Computed values

- HfTi2Cu2NiAl3 (space group Amm2, orthorhombic): r²SCAN+rVV10 density of states N(E) averaged over approximately EF ± 0.2 eV 0.450 states/eV per atom
- RuNi3Si2 (space group P4mm, tetragonal): MS2 density of states N(E) averaged over approximately EF ± 0.2 eV 0.570 states/eV per atom
- delta-Pd2Al3 (space group P-3m1), +1% biaxial strain in the (11-20) plane: DFT-PBEsol density of states N(E) averaged over approximately EF ± 0.2 eV 0.235 states/eV per atom, E_strain 2.318 meV atom⁻¹, direction-averaged in-plane stress σip (positive for tension) 2.410 GPa
- CuAl7 (space group C2/m, monoclinic): DFT-PBEsol density of states N(E) averaged over approximately EF ± 0.2 eV 0.377 states/eV per atom
- Zr2Fe2Al (space group Immm, orthorhombic), uniaxially strained by +1.5% along [100]: HSE12 density of states N(E) averaged over approximately EF ± 0.2 eV 0.402 states/eV per atom, E_strain 1.821 meV atom⁻¹, uniaxial tensile stress (negative in compression) 2.587 GPa
- PdPt5Cu2 (space group I4/mmm, tetragonal): DFT (LDA) density of states N(E) averaged over approximately EF ± 0.2 eV 0.874 states/eV per atom
- MnNi2 (space group Fd-3m, cubic): r²SCAN+rVV10 (remark: not the ground state) density of states N(E) averaged over approximately EF ± 0.2 eV 0.778 states/eV per atom, spin polarization near the Fermi level -60.67 %, maximum local spin moment 4.007 Bohr magnetons
- MoPtNi2 (space group I-4m2): DFT-PBEsol density of states N(E) averaged over approximately EF ± 0.2 eV 0.784 states/eV per atom, average Fermi velocity 3.036 10⁵ m/s, Hill-averaged shear modulus GH 108.7 GPa, VRH-averaged elastic modulus E 288.2 GPa, elastic modulus C11 349.1 GPa, elastic modulus C12 245.6 GPa
- TiAuIn2 (space group P4/mmm): DFT-PBEsol density of states N(E) averaged over approximately EF ± 0.2 eV 0.557 states/eV per atom, average Fermi velocity 4.269 10⁵ m/s, Hill-averaged shear modulus GH 46.53 GPa, VRH-averaged elastic modulus E 122.7 GPa, elastic modulus C11 162.7 GPa, elastic modulus C12 86.43 GPa
- Mg2Pd2Al (space group Immm, orthorhombic): DFT-HSE06 density of states N(E) averaged over approximately EF ± 0.2 eV 0.335 states/eV per atom
- BaYB2O6 (space group R-3, rhombohedral): BLYP (remark: doubtful: the average over energy may be far from the value at the Fermi level itself, and can even change the other way) density of states N(E) averaged over approximately EF ± 0.2 eV 0.904 states/eV per atom
- Ga2Al2BSb5 (space group R3m, rhombohedral): DFT-PBEsol density of states N(E) averaged over approximately EF ± 0.2 eV 0.035 states/eV per atom